chalcopyrite zinc germanium diphosphide (I-42d, tetragonal), Au_Zn defect, 10% Au / DFT-PBEsol / calculated widest gap near the Fermi level: 0.887 eV / calculated gap between filled and empty levels: 0.000 eV; vs experiment: undoped ZnGeP2 (chalcopyrite, I-42d): band gap 2.2 eV (298 K)
CdSnP2 (P3m1) / DFT-PBEsol / formation energy: -0.01 eV per atom; vs experiment: CdSnP2 (I-42d): formation enthalpy -89.8 kJ/mol
(11-20)-oriented 3R-silver indium oxide surface, 4.9 Å film / LAK / electron affinity: 4.28 eV
bismuth tellurium chloride (BiTeCl) (P63mc, hexagonal), two-dimensional crystal, 3 layers / PBE+D3(BJ) (remark: doubtful) / electron affinity: 6.58 eV